Computed values

With LAK + Boltzmann transport with a constant relaxation time, we obtain for intermetallic Li2IrGa in No. 216 (r2SCAN structure) (remark: the same calculation in r2SCAN missed its lab check on Hall coefficients for a constant mean free path; the mean Hall coefficient's sign depends on the scattering that is assumed) an ordinary weak-field Hall coefficient at 295 K (negative if electron-like) of 0.225 ×10⁻¹⁰ m³/C.
Calculations on intermetallic LaAu in No. 62 (r2SCAN structure, axes b < c < a) with r²SCAN + Boltzmann transport with a constant mean free path (remark: this method missed its lab check; a component's sign depends on the scattering that is assumed; the bands' parts of the mean Hall coefficient nearly cancel, so unequal scattering could change even its sign) yield an ordinary weak-field Hall coefficient at 295 K (negative if electron-like) (field along a) of 2.72 ×10⁻¹⁰ m³/C, an ordinary weak-field Hall coefficient at 295 K (negative if electron-like) (field along b) of 0.595 ×10⁻¹⁰ m³/C, an ordinary weak-field Hall coefficient at 295 K (negative if electron-like) (field along c) of -4.53 ×10⁻¹⁰ m³/C and an ordinary weak-field Hall coefficient at 295 K (negative if electron-like) (averaged over directions) of -0.405 ×10⁻¹⁰ m³/C.
With r²SCAN + Boltzmann transport with a constant relaxation time, we obtain for D024 TiPd3 in No. 194 (r2SCAN structure) (remark: this method missed its lab check on Hall coefficients for a constant mean free path) an ordinary weak-field Hall coefficient at 295 K (negative if electron-like) (field along a) of 24.8 ×10⁻¹⁰ m³/C, an ordinary weak-field Hall coefficient at 295 K (negative if electron-like) (field along c) of 39.9 ×10⁻¹⁰ m³/C and an ordinary weak-field Hall coefficient at 295 K (negative if electron-like) (averaged over directions) of 29.8 ×10⁻¹⁰ m³/C.
With r²SCAN + Boltzmann transport with a constant mean free path, we obtain for Zr4CuP in P4/mcc (r2SCAN structure) (remark: this method missed its lab check; the bands' parts of the mean Hall coefficient nearly cancel, so unequal scattering could change even its sign) an ordinary weak-field Hall coefficient at 295 K (negative if electron-like) (field along a) of 1.45 ×10⁻¹⁰ m³/C, an ordinary weak-field Hall coefficient at 295 K (negative if electron-like) (field along c) of 1.29 ×10⁻¹⁰ m³/C and an ordinary weak-field Hall coefficient at 295 K (negative if electron-like) (averaged over directions) of 1.40 ×10⁻¹⁰ m³/C.
Calculations on Li2PtIn in F-43m with PBEsol + Boltzmann transport with electron-phonon scattering (remark: the same calculation in r2SCAN missed its lab check on Hall coefficients for a constant mean free path) yield an ordinary weak-field Hall coefficient at 295 K (negative if electron-like) of 0.958 ×10⁻¹⁰ m³/C and a phonon-limited Hall mobility at 295 K of 11 cm²/(V s).
Calculations on Pt5TlAs in P4/mmm (r2SCAN structure) with PBEsol + Boltzmann transport with a constant mean free path (remark: the same calculation in r2SCAN missed its lab check; a component's sign depends on the scattering that is assumed) yield an ordinary weak-field Hall coefficient at 295 K (negative if electron-like) (field along a) of -4.06 ×10⁻¹⁰ m³/C, an ordinary weak-field Hall coefficient at 295 K (negative if electron-like) (field along c) of 25.2 ×10⁻¹⁰ m³/C and an ordinary weak-field Hall coefficient at 295 K (negative if electron-like) (averaged over directions) of 5.68 ×10⁻¹⁰ m³/C.
Calculations on intermetallic Al2NiSc in No. 63 (r2SCAN structure, axes a < c < b) with r²SCAN + Boltzmann transport with a constant mean free path (remark: this method missed its lab check; a component's sign depends on the scattering that is assumed; so anisotropic that a polycrystal's value can lie far from the mean) yield an ordinary weak-field Hall coefficient at 295 K (negative if electron-like) (field along a) of 1.35 ×10⁻¹⁰ m³/C, an ordinary weak-field Hall coefficient at 295 K (negative if electron-like) (field along b) of 3.93 ×10⁻¹⁰ m³/C, an ordinary weak-field Hall coefficient at 295 K (negative if electron-like) (field along c) of 1.52 ×10⁻¹⁰ m³/C and an ordinary weak-field Hall coefficient at 295 K (negative if electron-like) (averaged over directions) of 2.27 ×10⁻¹⁰ m³/C.
Calculations on BaAlGe in P-6m2 (r2SCAN structure) with r²SCAN+SOC + Boltzmann transport with a constant relaxation time (remark: the same calculation in r2SCAN missed its lab check on Hall coefficients for a constant mean free path; the lattice has imaginary phonons at 295 K in one or more functionals; so anisotropic that a polycrystal's value can lie far from the mean) yield an ordinary weak-field Hall coefficient at 295 K (negative if electron-like) (field along a) of 5.15 ×10⁻¹⁰ m³/C, an ordinary weak-field Hall coefficient at 295 K (negative if electron-like) (field along c) of -2.93 ×10⁻¹⁰ m³/C and an ordinary weak-field Hall coefficient at 295 K (negative if electron-like) (averaged over directions) of 2.46 ×10⁻¹⁰ m³/C.